β-Si3N4(0001) terminated with 6.0 NH2 and 6.0 NH groups per nm², reaction N-H* + NiCp2 → N-Ni(C5H5)* + CpH (first ligand exchange), in-plane supercell area 1.50 nm² by rev-vdW-DF2//r2SCAN+rVV10 (remark: not checked against measurements; a second program differs on some of this step's energies) => reaction energy from separated reactants to separated products 0.89 eV, E(adsorbed products) − E(separated reactants), before desorption 0.57 eV, ΔE_des of the gaseous product 0.32 eV
hydroxylated α-Al2O3(0001) surface with 15.3 bridging OH groups per nm², C atom (in a molecule with no bond to the surface; bonded to 3 H and O) of intact adsorbed Hf(MeCp)2Me(OMe), 0.73 nm⁻² coverage by HSE06 ΔSCF on r2SCAN+rVV10 geometries (remark: its lab check passed, but had no case like this) => C 1s BE (vs. E_vac of the adsorbate-free surface, one-point calibration to experiment) 290.58 eV
RhSi [Pnma], substitutional cobalt impurity at the silicon site by optB86b-vdW on r2SCAN geometries (remark: not checked against measurements) => Co impurity formation energy, referenced to bulk Co and bulk Si 2.97 eV
hydroxyl-covered β-Ga2O3(010) slab with 5.8 terminal and 5.8 bridging OH per nm² of surface, surface O atom (bonded to 2 H and Ga; donating an H bond to O; 0.2 Å below the adsorbate-free surface's top heavy atom) beside reacted HCOOH (split into CHO2 (on Ga) and H (on O)), 0.73 nm⁻² coverage by r2SCAN on r2SCAN+rVV10 geometries (remark: other products may be lower) => ground-state Bader charge of O -1.32 e, QTAIM charge of O in the presence of the core hole, including the hole's charge -0.97 e
reaction of [Mo(OH)4(H2O)2] with C2H5NO2 in water to give [Mo(C2H4NO2)(OH)3(H2O)] and 2 H2O, ligand, in any protonation state: glycinate by LC-ωPBE-D3(BJ)/SMD//B3LYP-D4 with no outer waters (remark: not checked against measurements, and ωB97M-V/SMD's mean absolute error on binding constants is 9.3 log units) => log Keq at 25 °C 10.0
cubic diamond (C), substitutional magnesium, μ_tot(q = 0) = 2 μB, μ_tot(q = -1) = 1 μB by HISS (remark: such values missed their lab check) => Eem for electron capture at q = 0 (vertical, if radiative) 3.44 eV, E_abs for electron photoemission to the conduction band from q = -1 (vertical) 3.82 eV, vertical emission energy for radiative hole capture at charge state -1 2.20 eV, Franck-Condon photoionization energy for hole release from charge 0 2.58 eV
Al(CH3O)(CH3)* splitting into Al(CH3O)* and CH3* on the (110) facet of D0₂₃-ZrAl3, Al-terminated by harmonic transition-state theory on r2SCAN+rVV10//rev-vdW-DF2 (remark: the same calculation in rev-vdW-DF2 missed its lab check on barriers) => 200 °C forward rate constant, log10(k/s⁻¹) 3.0, 300 °C forward rate constant, log10(k/s⁻¹) 4.8, 400 °C forward rate constant, log10(k/s⁻¹) 6.0, log10 kb (s⁻¹ per site, unit coverages) at 300 °C 11.9
hydroxylated anatase TiO2(001), with 4.7 terminal OH per nm², Br atom (in Br2Ti; bonded to Ti; accepting an H bond from O; one of 2 alike) of the adsorbed product of the step O-H* + O-TiBr3* → (O)2TiBr2* + HBr (earlier: TiBr4 binds at O-H and loses Br as HBr), coverage 0.78 per nm² by HSE06 ΔSCF on r2SCAN+rVV10 geometries (remark: its lab check passed, but had no case like this; the real surface's full reconstruction is left out; the product may have lower forms) => Br 3d5/2 BE (vs. E_vac of the adsorbate-free surface, one-point calibration to experiment) 74.76 eV